Crystal; Symmetry; Theory; Modulus of rigidity [GPa]; Young's modulus E [GPa]; experiment
CdHg2TeSe2; Imm2; r2SCAN+rVV10; 13; 36; -
CsBe4B3O9; Pnma; r²SCAN; 53; 130; -
full-Heusler PbPd2Sc; -; r²SCAN; 29; 79; -
Th6Mn23-type Fe23Zr6; -; r²SCAN; 65; 170; -
C3O6N8; P21212; r2SCAN+rVV10; 7; 19; -
Nb3Tc; P4/mmm; r²SCAN; 85; 225; -
gadolinium aluminate perovskite; Pnma; r²SCAN; 123; 307; shear modulus = 120 GPa (perovskite, isotropic aggregate)
FeB-type HfSi; Pnma; GGA-PBEsol; 102; 252; -
Ge3Te2Se; P-3m1; r2SCAN+rVV10; 49; 114; -
Li2ScIn2; I4/mmm; r²SCAN; 32; 76; -
Ga4Co5Mn; R-3m; r²SCAN; 75; 198; -
AuSi; Pnma; r2SCAN+rVV10; 15; 42; -